r2SCAN+rVV10 gives the tetragonal LiAlTe2(211) surface [I-42d] a surface energy per unit area of 0.6 J m⁻².
isotropic Eliashberg theory in r2SCAN gives cubic YIn7 [Fm-3m] an isotropic Eliashberg T_c of 3.1 K.
HSE gives monoclinic Cd2Sb2AsI [C2/c] a calculated VBM–CBM gap of 1.1 eV.
GGA-PBEsol predicts that Ba2CaGe2N2 [P21/m] has a bulk resistivity at room temperature of 58 μΩ-cm.
r²SCAN predicts that trigonal Tb2O2Se [P-3m1] has a density ρ of 8.13 g cm⁻³ and an energy relative to competing phases of -102 meV/atom.
r2SCAN with the coupling to phonons gives orthorhombic Ti4ZnN2 [Cmcm] an electronic heat capacity coefficient γ_el (r2SCAN functional) of 6.67 mJ/(mol K²).
Boltzmann equation in PET-MAD, on a structure that the potential relaxed and DFT didn't gives chalcopyrite ZnGeP2 (temperature: 300) a mean lattice thermal conductivity κ_L at room temperature (BTE, machine learning potential) of 39.97 W/(m·K), a phonon thermal conductivity in the direction of highest conductivity at room temperature from Boltzmann transport calculations with an ML potential of 40.16 W/(m·K), a lattice thermal conductivity along the least conductive direction at room temperature (BTE, machine-learned potential) of 39.60 W/(m·K), a ratio of maximum to minimum directional lattice thermal conductivity at room temperature from the Boltzmann transport equation with a machine learning interatomic potential of 1.01, a mean phonon thermal conductivity κ_ph at room temperature for isotopically pure material (Boltzmann transport, machine-learned force field) of 43.61 W/(m·K) and an average fractional linewidth Γ/ω at room temperature from the phonon BTE with an ML potential of 0.82 %. As measured, ZnGeP2 (I-42d) has a thermal conductivity of 36 W/(m K) (chalcopyrite, single crystal).
r²SCAN gives the orthorhombic SmZn2(010) surface [Imma] a surface energy per unit area of 1.3 J m⁻².